DFT results

Task: estimate the r²SCAN result for a (11-21) slab of RhNiSi (#189).
Answer: non-dissociative CH4 adsorption energy with the r2SCAN functional -0.27 eV

Q: What does r²SCAN+rVV10 give for InBa2N (#6) (no spin)?
A: The formation energy is -0.61 eV/atom.